According to r2SCAN+SOC, a neutral vacancy on the La sublattice (VLa) in ordered LaPd2Ge1.5Si0.5 (space group P-4m2) (cell size N_atoms = 30) has a mean density of states in a window of roughly ±0.4 eV centred on EF of 0.491 states/eV per atom. At the DFT (r2SCAN) level, Sb substituting for Sn in SrLa2Sn2 (space group P4/mbm) (1 in 12) shows a mean density of states in a window of roughly ±0.4 eV centred on EF of 0.682 states/eV per atom. According to EV93, WRu2Ni (space group P4/mmm) has a mean density of states in a window of roughly ±0.4 eV centred on EF of 0.709 states/eV per atom. At the HSE12 level, Co2Ag3Cu3 (space group C2/m) shows a mean density of states in a window of roughly ±0.4 eV centred on EF of 0.222 states/eV per atom, a degree of spin polarisation around EF of -8.86 % and a largest single-site spin moment (m_max) of 1.986 Bohr magnetons.